Calculated properties

With r2SCAN+rVV10, we obtain for antipolar Pbca-HfO2 with 12.5% of the host cations replaced by lanthanum and 12.5% by niobium (zero external stress, random alloy modelled by one Hf24La4Nb4O64 SQS) (remark: not checked against measurements) an energy referenced to the polar Pca21 structure of -6.0 meV per formula unit.
With GGA-PBEsol, we obtain for non-polar orthorhombic (Pbcn) HfO2 with N on 6.25% of the anion sites and compensating vacancies on 3.12% of the O sites (Hf32O58N4 periodic cell, no epitaxial constraint, relaxed lattice) (remark: not checked against measurements) an energy referenced to the polar Pca21 structure of 124.3 meV per formula unit.
Calculations on Ti-substituted Hf0.5Zr0.5O2 (monoclinic, P21/c) with a Ti cation fraction of 9.38% (zero external stress, random alloy modelled by one Zr15Hf14Ti3O64 SQS) with LDA (remark: not checked against measurements) yield an energy referenced to the polar Pca21 structure of -49.3 meV per formula unit.
With GGA-PBEsol, we obtain for ZrO2:Al,F (P21/c monoclinic) with 3.12% cation-site Al and 1.56% anion-site F (zero external stress, random alloy modelled by one Zr31AlO63F SQS) (remark: not checked against measurements) an energy referenced to the polar Pca21 structure of -50.5 meV per formula unit.
With LDA, we obtain for antipolar orthorhombic (Pbca) Hf0.5Zr0.5O2 with N on 3.12% of the anion sites and compensating vacancies on 1.56% of the O sites (stress-free, one quasi-random Hf16Zr16O61N2 cell) (remark: not checked against measurements) an energy referenced to the polar Pca21 structure of -12.2 meV per formula unit.
Calculations on tetragonal ZrO2 (P42/nmc) whose cation sites are 3.12% Gd and 3.12% Ga and whose O sites are 1.56% vacant for charge compensation (zero external stress, random alloy modelled by one Zr30GdGaO63 SQS) with HSE06 on r2SCAN+rVV10 geometries (remark: the same calculation in r2SCAN+rVV10 missed its lab check) yield an energy referenced to the polar Pca21 structure of -2.3 meV per formula unit.
Calculations on In-doped m-ZrO2 (P21/c), 6.25 cat% In, with 1.56% compensating O vacancies (zero external stress, random alloy modelled by one Zr30In2O63 SQS) with GGA-PBEsol (remark: not checked against measurements) yield an energy referenced to the polar Pca21 structure of -48.5 meV per formula unit.
With r2SCAN+rVV10, we obtain for HfO2 in the orthorhombic Pbcn structure with 6.25% Al and 6.25% Nb substitution on the cation sublattice (zero external stress, random alloy modelled by one Hf28Al2Nb2O64 SQS) (remark: not checked against measurements) an energy referenced to the polar Pca21 structure of 27.3 meV per formula unit.
With HSE06 on r2SCAN+rVV10 geometries, we obtain for antipolar o-HfO2 (Pbca) with Ce substituted at 9.38% of the cation sites (zero external stress, random alloy modelled by one Hf29Ce3O64 SQS) (remark: not checked against measurements) an energy referenced to the polar Pca21 structure of -7.2 meV per formula unit.
With r2SCAN+rVV10, we obtain for Ce-substituted Hf0.5Zr0.5O2 (monoclinic, P21/c) with a Ce cation fraction of 12.5% (zero external stress, random alloy modelled by one Hf14Zr14Ce4O64 SQS) (remark: not checked against measurements) an energy referenced to the polar Pca21 structure of -10.3 meV per formula unit.
With HSE06 on r2SCAN+rVV10 geometries, we obtain for antipolar orthorhombic (Pbca) Hf0.5Zr0.5O2 with Y on 6.25% of the cation sites and F on 3.12% of the anion sites (stress-free, one quasi-random Hf15Zr15Y2O62F2 cell) (remark: not checked against measurements) an energy referenced to the polar Pca21 structure of -8.1 meV per formula unit.
With r²SCAN, we obtain for Ni:Hf0.5Zr0.5O2 in the antipolar Pbca phase, 9.38 cation% Ni, with compensating V_O on 4.69% of O sites (zero external stress, random alloy modelled by one Zr15Hf14Ni3O61 SQS) (remark: not checked against measurements; an electronic state is unsure) an energy referenced to the polar Pca21 structure of -12.7 meV per formula unit.